[r²SCAN+U] Ga2CrVO6 [R3]: bulk modulus B = 229 GPa